Relaxed structures from a DFT study of these cases:
- an N vacancy with added 2 H near the interface of Si3N4 on Si(001)
- an N vacancy near the interface of Si3N4 on Si(001)

They can include metastable forms and reference structures, such as a clean host or a free molecule. Learned potentials proposed many of the starting structures, and made any amorphous part.

A periodic cell (H20N71Si163, charge +1), relaxed in r2SCAN:
254
Lattice="11.5491 0 0 0 11.5491 0 0.5542 0.4135 28.1478" pbc="T T T"
N 6.839 3.527 0.018
Si 6.56 8.953 0.05
N 11.383 5.012 0.066
N 6.548 10.642 0.109
H 0.089 5.976 0.246
N 4.023 3.934 0.467
N 4.152 0.222 0.559
Si 9.705 0.454 0.795
Si 9.921 4.537 0.982
Si 9.715 8.463 0.972
Si 2.464 3.459 1.145
Si 5.63 3.799 1.217
Si 2.543 11.521 1.228
Si 2.813 7.727 1.332
Si 5.641 11.419 1.406
Si 5.21 7.834 1.55
Si 9.965 2.358 2.224
Si 2.123 5.667 2.351
Si 9.767 6.379 2.372
Si 5.885 5.808 2.514
Si 9.629 10.202 2.484
Si 5.988 1.918 2.58
Si 2.165 9.642 2.578
Si 2.263 1.802 2.705
Si 5.72 9.684 2.928
Si 8.033 2.16 3.733
Si 0.182 6.055 3.706
Si 0.2 2.143 3.796
Si 7.875 6.049 3.779
Si 0.1 9.886 3.771
Si 3.968 5.773 3.897
Si 7.826 9.85 3.96
Si 4.144 1.93 4.06
Si 3.845 9.738 4.223
Si 0.187 4.107 5.116
Si 7.935 4.078 5.127
Si 0.17 7.928 5.147
Si 0.17 0.222 5.205
Si 7.899 0.269 5.239
Si 4.054 3.927 5.31
Si 3.96 7.705 5.33
Si 7.859 7.887 5.251
Si 4.013 0.122 5.503
Si 9.836 4.058 6.528
Si 9.817 0.181 6.615
Si 2.069 4.031 6.571
Si 6.028 4.031 6.575
Si 2.027 7.849 6.62
Si 5.942 7.843 6.62
Si 9.817 7.862 6.565
Si 2.02 0.202 6.699
Si 6.021 0.187 6.702
Si 9.826 2.152 7.933
Si 9.827 5.949 7.948
Si 5.992 2.148 8.001
Si 2.05 2.155 7.997
Si 2.065 5.934 7.966
Si 5.983 5.932 7.978
Si 2.077 9.768 7.987
Si 5.99 9.762 8.005
Si 9.821 9.769 7.968
Si 4.019 2.156 9.31
Si 7.929 2.151 9.34
Si 7.909 5.947 9.332
Si 11.727 5.934 9.35
Si 4.019 5.958 9.297
Si 4.025 9.776 9.324
Si 11.703 2.154 9.367
Si 7.913 9.746 9.374
Si 11.731 9.748 9.371
Si 4.024 0.189 10.614
Si 7.932 0.195 10.644
Si 11.737 0.18 10.646
Si 4.014 4.074 10.694
Si 7.913 4.066 10.742
Si 4.027 7.844 10.715
Si 11.74 4.067 10.761
Si 7.903 7.815 10.765
Si 11.747 7.816 10.763
Si 5.966 0.208 11.927
Si 2.115 0.21 11.989
Si 5.935 4.086 12.048
Si 9.847 11.698 12.023
Si 2.133 4.088 12.121
Si 9.836 4.08 12.128
Si 2.134 7.828 12.146
Si 5.937 7.825 12.106
Si 9.831 7.783 12.142
Si 5.913 2.116 13.297
Si 9.886 2.092 13.346
Si 5.994 9.86 13.29
Si 2.161 2.117 13.387
Si 9.827 9.764 13.381
Si 2.087 9.853 13.353
Si 2.163 5.929 13.639
Si 5.913 5.913 13.565
Si 9.852 5.917 13.642
Si 7.879 2.022 14.512
Si 4.063 9.992 14.589
Si 11.81 2.083 14.738
Si 7.882 9.733 14.685
Si 11.733 9.773 14.748
Si 4.064 2.157 14.779
Si 7.839 5.861 14.928
Si 4.067 5.933 15.126
Si 11.812 5.922 15.071
Si 7.87 11.726 15.906
Si 7.89 3.746 16.043
Si 4.143 8.213 16.022
Si 4.045 0.257 16.128
Si 11.68 11.715 16.067
Si 7.803 7.872 16.169
Si 11.834 3.845 16.337
Si 11.864 7.982 16.304
Si 4.095 3.779 16.531
H 9.615 9.797 17.134
Si 9.691 0.662 17.284
Si 9.779 3.131 17.271
Si 9.769 8.31 17.329
Si 2.047 11.734 17.423
Si 6.061 11.713 17.376
Si 2.371 8.637 17.452
Si 5.949 8.565 17.478
Si 6.206 3.217 17.621
Si 2.089 3.246 17.913
N 6.13 10.165 18.186
N 2.176 10.22 18.313
N 6.293 1.564 18.448
N 1.707 1.585 18.535
N 2.731 7.402 18.626
H 11.839 5.199 18.769
N 5.69 7.472 18.806
N 9.575 3.962 18.858
N 6.616 4.345 18.931
H 6.415 6.766 18.901
H 6.892 10.127 18.877
N 4.144 5.184 19.394
Si 4.205 6.905 19.413
N 11.163 9.945 19.444
Si 9.913 11.137 19.397
Si 1.112 7.388 19.466
Si 9.969 8.636 19.625
Si 8.102 4.059 19.705
Si 10.97 4.457 19.677
Si 1.264 10.144 19.814
Si 0.734 1.317 19.993
Si 2.671 4.776 20.139
N 8.793 10.038 20.112
N 10.628 0.912 20.206
Si 6.372 1.682 20.202
Si 5.401 4.319 20.196
H 9.996 1.702 20.277
H 1.338 3.465 20.254
N 11.946 3.031 20.442
N 1.6 8.721 20.59
N 7.751 2.626 20.658
N 5.064 2.723 20.677
N 1.714 6.23 20.709
H 4.003 10.315 20.838
N 1.55 11.549 20.835
H 6.175 8.774 20.905
N 9.273 7.754 21.002
N 8.353 5.045 21.104
N 4.121 7.16 21.183
N 10.883 5.12 21.297
H 0.92 5.879 21.268
N 5.955 0.565 21.484
Si 2.587 7.763 21.507
H 6.511 5.812 21.639
Si 8.355 9.222 21.573
N 5.781 5.112 21.686
Si 9.496 6.188 21.728
N 6.622 9.239 21.696
N 3.118 4.392 21.797
N 3.97 10.395 21.857
Si 11.21 3.529 22.012
Si 8.26 3.585 22.011
Si 4.877 1.803 22.146
Si 4.286 5.721 22.228
Si 2.643 11.474 22.234
N 3.161 1.585 22.344
N 9.779 2.78 22.329
Si 5.69 10.57 22.277
H 11.583 8.745 22.486
Si 2.536 3.119 22.826
H 11.034 11.501 22.784
N 11.295 7.947 23.044
N 0.828 3.043 23.112
N 2.402 8.046 23.106
N 8.957 9.531 23.221
N 9.259 6.419 23.448
N 8.007 3.788 23.717
N 8.223 0.935 23.831
N 5.435 2.039 23.8
Si 9.806 8.089 23.838
N 2.096 10.823 23.795
N 10.89 11.507 23.793
Si 9.119 2.391 23.877
N 4.213 5.951 23.925
Si 1.092 7.428 23.942
N 6.046 10.821 23.983
N 1.348 5.778 24.057
H 4.441 7.909 24.231
Si 9.223 11.066 24.166
Si 2.67 9.232 24.305
Si 6.585 0.879 24.429
N 3.066 3.534 24.369
H 0.599 5.273 24.531
Si 8.385 5.306 24.508
Si 2.817 5.213 24.748
N 4.306 8.818 24.662
Si 12.009 2.747 24.78
Si 0.795 11.529 24.763
N 7.036 6.277 24.899
N 10.307 2.511 25.019
Si 5.486 5.636 25.033
Si 4.46 2.792 25.066
N 1.403 8.43 25.322
Si 5.561 9.763 25.275
N 1.305 1.485 25.483
N 10.098 8.399 25.553
N 5.219 4.135 25.792
N 8.802 10.833 25.841
N 11.965 4.081 25.851
N 9.122 4.852 26.019
N 11.888 10.716 26.141
N 6.574 1.007 26.169
Si 10.329 3.7 26.23
N 3.92 1.719 26.294
N 6.981 8.831 26.271
Si 11.662 9.039 26.265
Si 8.814 9.223 26.354
N 2.801 5.349 26.48
Si 6.768 7.07 26.454
N 4.743 10.573 26.502
N 5.187 6.517 26.577
Si 2.302 1.71 26.921
Si 5.035 0.625 26.989
H 4.051 10.024 26.994
Si 8 11.938 27.02
Si 1.409 4.566 27.142
Si 4.428 5.064 27.079
H 10.327 3.225 27.61
Si 8.583 5.063 27.688
N 7.808 6.573 27.681
Si 11.993 11.077 27.824
N 9.039 1.329 27.879
N 2.054 3.175 27.915
H 2.989 8.324 28.047
N 11.601 9.247 28.025
N 2.033 11.883 27.979
H 7.727 2.971 28.113
H 8.389 7.303 28.082
N 8.84 9.004 28.062

A periodic cell (H20N71Si163, charge +1), relaxed in r2SCAN:
254
Lattice="11.5491 0 0 0 11.5491 0 0.5542 0.4135 28.1478" pbc="T T T"
N 6.836 3.521 0.009
Si 6.554 8.946 0.048
N 11.375 5.005 0.066
N 6.544 10.635 0.108
H 0.087 5.968 0.247
N 4.021 3.933 0.461
N 4.15 0.214 0.556
Si 9.705 0.45 0.796
Si 9.909 4.536 0.977
Si 9.709 8.457 0.97
Si 2.463 3.453 1.142
Si 5.628 3.794 1.209
Si 2.542 11.515 1.227
Si 2.81 7.721 1.331
Si 5.638 11.414 1.404
Si 5.206 7.827 1.549
Si 9.963 2.356 2.221
Si 2.121 5.66 2.349
Si 9.764 6.375 2.371
Si 5.883 5.801 2.509
Si 9.629 10.197 2.483
Si 5.987 1.915 2.574
Si 2.164 9.637 2.577
Si 2.264 1.797 2.703
Si 5.719 9.678 2.925
Si 8.032 2.157 3.728
Si 0.181 6.051 3.703
Si 0.201 2.142 3.791
Si 7.872 6.045 3.776
Si 0.1 9.882 3.769
Si 3.968 5.768 3.894
Si 7.826 9.846 3.957
Si 4.145 1.927 4.057
Si 3.845 9.733 4.222
Si 0.189 4.104 5.114
Si 7.935 4.074 5.124
Si 0.172 7.923 5.144
Si 0.171 0.22 5.2
Si 7.899 0.267 5.234
Si 7.859 7.884 5.247
Si 4.055 3.923 5.309
Si 3.961 7.7 5.326
Si 4.015 0.119 5.5
Si 9.837 4.054 6.524
Si 9.819 0.178 6.609
Si 2.071 4.028 6.57
Si 6.03 4.029 6.573
Si 2.029 7.846 6.617
Si 5.943 7.84 6.617
Si 9.819 7.857 6.559
Si 2.022 0.2 6.696
Si 6.022 0.185 6.699
Si 9.829 2.148 7.929
Si 9.831 5.947 7.943
Si 5.995 2.146 7.998
Si 2.053 2.152 7.996
Si 2.069 5.931 7.965
Si 5.987 5.93 7.975
Si 2.08 9.765 7.983
Si 5.993 9.759 8
Si 9.824 9.766 7.959
Si 7.933 2.149 9.335
Si 4.022 2.155 9.308
Si 7.914 5.947 9.328
Si 11.729 5.932 9.347
Si 4.023 5.958 9.295
Si 4.03 9.775 9.32
Si 11.704 2.15 9.365
Si 0.183 9.745 9.365
Si 7.918 9.743 9.365
Si 4.03 0.187 10.612
Si 7.939 0.189 10.635
Si 11.737 0.174 10.643
Si 4.02 4.074 10.693
Si 7.921 4.066 10.736
Si 4.032 7.845 10.713
Si 11.741 4.065 10.757
Si 7.912 7.816 10.759
Si 11.749 7.816 10.759
Si 5.977 0.201 11.919
Si 2.118 0.204 11.983
Si 5.945 4.086 12.044
Si 9.847 11.695 12.021
Si 2.136 4.087 12.116
Si 9.839 4.08 12.127
Si 2.137 7.831 12.139
Si 5.948 7.828 12.099
Si 9.836 7.787 12.143
Si 5.939 2.111 13.284
Si 9.893 2.091 13.34
Si 6.007 9.857 13.29
Si 2.156 2.112 13.374
Si 9.831 9.765 13.387
Si 2.091 9.851 13.354
Si 2.158 5.933 13.629
Si 5.93 5.917 13.557
Si 9.857 5.92 13.641
Si 7.895 2.021 14.52
Si 4.074 9.979 14.584
Si 4.079 2.112 14.737
Si 11.811 2.092 14.733
Si 7.888 9.732 14.697
Si 11.739 9.791 14.754
Si 7.846 5.865 14.936
Si 4.074 5.932 15.095
Si 11.814 5.931 15.071
Si 7.894 11.728 15.918
Si 4.137 8.202 16.023
Si 4.059 0.239 16.123
Si 7.91 3.749 16.052
Si 11.693 11.735 16.078
Si 7.805 7.871 16.188
Si 11.844 3.852 16.326
Si 11.855 7.996 16.305
Si 4.09 3.744 16.447
H 9.618 9.83 17.118
Si 9.71 0.683 17.303
Si 9.798 3.143 17.29
Si 9.769 8.348 17.344
Si 2.362 8.653 17.446
Si 6.076 11.703 17.37
Si 2.069 11.757 17.428
Si 5.939 8.553 17.484
Si 6.213 3.194 17.608
Si 2.09 3.293 17.907
N 6.147 10.156 18.183
N 2.194 10.233 18.313
N 6.296 1.552 18.448
H 4.074 4.874 18.427
N 1.782 1.622 18.521
N 2.711 7.392 18.608
H 11.775 5.295 18.742
N 5.629 7.472 18.821
N 9.605 3.955 18.883
N 6.584 4.332 18.931
H 6.922 10.126 18.859
H 6.429 6.934 19.14
N 4.07 5.155 19.414
Si 4.147 6.941 19.447
Si 1.082 7.397 19.444
Si 9.976 11.218 19.442
N 11.187 9.993 19.461
Si 9.985 8.696 19.636
Si 8.106 4.069 19.69
Si 11.039 4.449 19.691
Si 1.289 10.178 19.822
Si 0.854 1.463 20.015
Si 2.423 4.598 20.139
N 10.739 1.026 20.169
Si 6.383 1.667 20.205
H 10.101 1.812 20.205
Si 5.409 4.271 20.227
N 8.84 10.119 20.16
N 0.579 3.204 20.463
N 1.603 8.721 20.575
N 7.744 2.639 20.651
N 5.053 2.689 20.676
N 1.642 6.197 20.681
N 1.597 11.588 20.826
H 6.198 8.811 20.878
H 4.01 10.287 20.852
N 9.267 7.787 20.989
N 8.317 5.067 21.09
H 0.802 5.901 21.223
N 4.057 7.103 21.183
N 10.852 5.154 21.302
N 5.971 0.558 21.492
Si 2.521 7.716 21.505
Si 8.372 9.254 21.582
N 5.728 5.109 21.675
H 6.472 5.795 21.653
Si 9.477 6.206 21.709
N 6.636 9.244 21.69
N 3.078 4.349 21.757
N 3.985 10.385 21.87
Si 11.25 3.543 21.976
Si 8.283 3.597 21.995
Si 4.884 1.784 22.159
Si 4.218 5.671 22.222
Si 2.655 11.465 22.237
N 9.799 2.805 22.315
Si 5.699 10.566 22.283
N 3.177 1.566 22.37
H 11.58 8.766 22.521
Si 2.515 3.089 22.824
H 11.035 11.527 22.786
N 11.286 7.951 23.05
N 0.817 3.02 23.123
N 2.385 8.025 23.103
N 8.955 9.54 23.235
N 9.235 6.436 23.434
N 8.006 3.793 23.697
N 8.229 0.938 23.825
N 5.445 2.036 23.804
Si 9.794 8.089 23.84
N 2.094 10.807 23.793
N 10.893 11.509 23.795
Si 9.126 2.397 23.854
N 4.183 5.929 23.912
Si 1.076 7.416 23.951
N 6.053 10.817 23.987
N 1.328 5.764 24.057
H 4.447 7.908 24.205
Si 9.227 11.072 24.171
Si 2.665 9.216 24.299
Si 6.595 0.877 24.431
N 3.063 3.522 24.359
H 0.576 5.254 24.52
Si 8.373 5.311 24.491
N 4.305 8.81 24.648
Si 11.993 2.73 24.783
Si 2.795 5.193 24.75
Si 0.798 11.52 24.763
N 7.015 6.271 24.885
N 10.292 2.504 25.019
Si 5.465 5.631 25.021
Si 4.456 2.785 25.062
N 1.402 8.417 25.326
Si 5.557 9.756 25.271
N 1.3 1.476 25.488
N 10.093 8.393 25.556
N 5.209 4.132 25.787
N 8.803 10.832 25.845
N 11.955 4.066 25.856
N 9.113 4.861 26.003
N 11.888 10.705 26.14
N 6.574 1.002 26.171
Si 10.313 3.7 26.221
N 3.917 1.712 26.293
N 6.975 8.827 26.265
Si 11.658 9.029 26.267
Si 6.752 7.065 26.44
Si 8.809 9.22 26.353
N 2.789 5.337 26.479
N 4.736 10.566 26.495
N 5.168 6.517 26.562
Si 2.299 1.702 26.921
Si 5.033 0.618 26.985
H 4.046 10.017 26.992
Si 7.998 11.934 27.024
Si 1.398 4.553 27.145
Si 4.419 5.061 27.073
H 10.29 3.229 27.601
Si 8.574 5.063 27.675
N 7.789 6.568 27.669
Si 11.991 11.069 27.823
N 9.035 1.324 27.887
N 2.049 3.167 27.918
H 2.984 8.32 28.047
N 11.596 9.24 28.026
N 2.031 11.875 27.979
H 7.729 2.967 28.109
H 8.372 7.299 28.067
N 8.833 8.995 28.061

A periodic cell (H20N71Si163, charge +1), relaxed in r2SCAN:
254
Lattice="11.5491 0 0 0 11.5491 0 0.5542 0.4135 28.1478" pbc="T T T"
N 6.839 3.516 0.015
Si 6.545 8.941 0.041
N 11.378 4.996 0.076
N 6.537 10.63 0.106
H 0.085 5.962 0.246
N 4.021 3.923 0.469
N 4.146 0.209 0.557
Si 9.704 0.442 0.795
Si 9.908 4.531 0.979
Si 9.705 8.453 0.968
Si 2.464 3.442 1.146
Si 5.63 3.789 1.213
Si 2.54 11.507 1.227
Si 2.808 7.716 1.331
Si 5.635 11.409 1.403
Si 5.203 7.824 1.549
Si 9.962 2.351 2.22
Si 2.12 5.655 2.348
Si 9.762 6.373 2.371
Si 5.883 5.799 2.509
Si 9.628 10.192 2.482
Si 5.987 1.909 2.576
Si 2.163 9.631 2.578
Si 2.263 1.789 2.706
Si 5.717 9.675 2.926
Si 8.032 2.154 3.728
Si 0.181 6.05 3.7
Si 0.199 2.14 3.79
Si 7.871 6.044 3.775
Si 0.1 9.88 3.768
Si 3.967 5.767 3.893
Si 7.824 9.844 3.956
Si 4.145 1.925 4.059
Si 3.845 9.732 4.222
Si 0.189 4.104 5.111
Si 7.935 4.074 5.122
Si 0.173 7.923 5.142
Si 0.171 0.219 5.198
Si 7.899 0.265 5.233
Si 7.858 7.883 5.246
Si 4.055 3.923 5.308
Si 3.961 7.699 5.326
Si 4.015 0.118 5.502
Si 9.839 4.057 6.52
Si 9.82 0.179 6.607
Si 2.07 4.03 6.567
Si 6.03 4.032 6.572
Si 2.029 7.848 6.615
Si 5.944 7.842 6.615
Si 9.819 7.859 6.556
Si 2.021 0.202 6.694
Si 6.024 0.185 6.699
Si 9.831 2.152 7.924
Si 9.832 5.949 7.939
Si 5.996 2.149 7.995
Si 2.053 2.154 7.993
Si 2.069 5.934 7.962
Si 5.989 5.934 7.975
Si 2.081 9.768 7.981
Si 5.995 9.76 7.999
Si 9.826 9.769 7.956
Si 4.023 2.16 9.304
Si 7.936 2.155 9.329
Si 11.73 5.938 9.344
Si 4.023 5.964 9.292
Si 7.918 5.953 9.325
Si 4.031 9.779 9.318
Si 11.705 2.155 9.362
Si 0.184 9.749 9.363
Si 7.922 9.748 9.362
Si 4.033 0.193 10.607
Si 7.941 0.197 10.627
Si 11.738 0.179 10.64
Si 4.02 4.079 10.688
Si 7.923 4.071 10.73
Si 4.034 7.851 10.711
Si 11.741 4.07 10.753
Si 7.923 7.822 10.758
Si 11.75 7.821 10.757
Si 5.981 0.213 11.911
Si 2.12 0.209 11.977
Si 5.947 4.095 12.036
Si 9.847 11.701 12.017
Si 2.136 4.096 12.11
Si 9.839 4.091 12.122
Si 2.136 7.839 12.138
Si 5.955 7.835 12.088
Si 9.845 7.797 12.15
Si 5.939 2.122 13.279
Si 9.886 2.099 13.33
Si 6.023 9.866 13.272
Si 2.159 2.119 13.364
Si 9.838 9.78 13.395
Si 2.093 9.861 13.354
Si 5.94 5.927 13.545
Si 2.162 5.94 13.626
Si 9.859 5.924 13.644
Si 7.893 2.037 14.518
Si 4.091 9.975 14.559
Si 4.076 2.131 14.732
Si 11.807 2.102 14.713
Si 7.889 9.734 14.697
Si 11.746 9.803 14.769
Si 7.847 5.876 14.937
Si 11.82 5.942 15.073
Si 4.087 5.955 15.077
Si 7.884 11.737 15.903
Si 4.148 8.214 16.013
Si 4.077 0.238 16.09
Si 7.909 3.761 16.055
Si 11.66 11.77 16.085
Si 7.797 7.878 16.194
Si 11.821 3.843 16.314
Si 11.851 8.003 16.311
Si 4.108 3.785 16.426
H 9.61 9.835 17.108
Si 9.68 0.699 17.309
Si 9.787 3.164 17.316
Si 9.764 8.353 17.343
Si 2.366 8.645 17.424
Si 2.078 11.699 17.358
Si 6.079 11.708 17.37
Si 5.931 8.554 17.5
Si 6.216 3.21 17.615
Si 2.103 3.45 17.879
N 6.148 10.165 18.18
N 2.193 10.231 18.296
N 6.287 1.559 18.443
H 4.09 4.885 18.435
N 1.968 1.626 18.59
N 2.723 7.405 18.564
H 11.767 5.293 18.717
N 5.613 7.492 18.844
N 9.618 3.974 18.9
N 6.587 4.335 18.937
H 6.909 10.135 18.871
H 2.867 1.553 19.092
H 6.418 6.992 19.205
N 4.08 5.159 19.421
Si 1.086 7.353 19.446
N 11.189 9.995 19.442
Si 9.961 11.195 19.422
Si 4.123 6.946 19.465
Si 10.014 8.666 19.635
Si 8.111 4.083 19.699
Si 11.057 4.496 19.726
Si 1.286 10.152 19.816
N 10.719 1.03 20.121
Si 0.81 1.462 20.111
Si 6.388 1.672 20.208
H 10.085 1.821 20.162
Si 5.402 4.278 20.234
Si 2.391 4.694 20.189
N 8.842 10.109 20.154
N 0.587 3.197 20.473
N 7.747 2.642 20.649
N 1.655 6.193 20.615
N 1.606 8.704 20.562
N 5.039 2.682 20.658
N 1.596 11.586 20.823
H 6.185 8.8 20.883
H 3.95 10.101 20.926
N 9.268 7.781 20.987
N 8.305 5.074 21.101
N 4.045 7.11 21.205
N 10.833 5.144 21.317
N 5.973 0.565 21.492
Si 2.428 7.583 21.482
Si 8.37 9.245 21.575
N 5.728 5.099 21.689
H 6.494 5.76 21.673
Si 9.49 6.202 21.718
N 6.634 9.248 21.681
N 3.088 4.357 21.77
N 3.988 10.389 21.903
Si 8.293 3.598 21.997
Si 11.25 3.577 21.989
Si 4.881 1.787 22.158
Si 4.226 5.686 22.232
N 9.808 2.797 22.316
Si 5.701 10.568 22.28
Si 2.66 11.46 22.253
N 3.17 1.57 22.36
H 11.568 8.747 22.51
Si 2.514 3.102 22.827
H 11.034 11.48 22.791
N 0.817 3.019 23.128
N 11.265 7.946 23.054
N 2.356 7.996 23.078
N 8.944 9.536 23.232
N 9.224 6.434 23.442
N 8.011 3.786 23.699
N 8.224 0.934 23.825
N 5.438 2.034 23.804
Si 9.781 8.086 23.844
N 2.08 10.8 23.788
N 10.885 11.498 23.798
Si 9.13 2.389 23.852
N 4.182 5.928 23.927
Si 1.056 7.397 23.943
N 6.049 10.815 23.986
N 1.315 5.751 24.087
H 4.442 7.9 24.194
Si 9.216 11.064 24.17
Si 2.652 9.191 24.26
Si 6.591 0.874 24.431
N 3.06 3.519 24.367
Si 8.371 5.305 24.494
H 0.569 5.243 24.559
N 4.292 8.801 24.638
Si 11.993 2.723 24.786
Si 2.791 5.193 24.759
Si 0.79 11.511 24.766
N 7.012 6.263 24.894
N 10.292 2.492 25.023
Si 5.462 5.625 25.031
Si 4.452 2.782 25.067
N 1.391 8.411 25.312
Si 5.54 9.75 25.262
N 1.299 1.465 25.488
N 10.084 8.388 25.559
N 5.21 4.124 25.796
N 8.795 10.827 25.845
N 11.951 4.048 25.872
N 9.113 4.852 26.007
N 11.881 10.698 26.143
N 6.57 0.999 26.171
Si 10.308 3.686 26.226
N 3.914 1.705 26.294
N 6.969 8.821 26.268
Si 11.655 9.021 26.26
Si 6.75 7.059 26.447
Si 8.803 9.216 26.355
N 2.789 5.326 26.491
N 4.732 10.559 26.495
N 5.168 6.509 26.576
Si 2.296 1.693 26.922
Si 5.03 0.61 26.985
H 4.019 10.021 26.97
Si 7.993 11.928 27.023
Si 4.419 5.051 27.08
Si 1.398 4.542 27.153
H 10.275 3.221 27.609
Si 8.575 5.058 27.677
N 7.79 6.563 27.675
Si 11.988 11.058 27.824
N 9.03 1.315 27.89
N 2.049 3.155 27.926
H 2.981 8.317 28.048
N 11.593 9.23 28.025
N 2.028 11.865 27.981
H 7.729 2.961 28.112
H 8.373 7.294 28.071
N 8.827 8.994 28.063
